Computed values

Q: What does r2SCAN + SOC give for BaH2Br4 in Fdd2?
A: The r2SCAN gap with the coupling is 4.65 eV.

Q: What does r2SCAN give for orthorhombic Pd3Cu2Ga in Cmmm?
A: The colour CIELAB (L*) is 81, the colour CIELAB (a*) is -1, the colour CIELAB (b*) is 5 and the colour CIELAB (C*) is 5.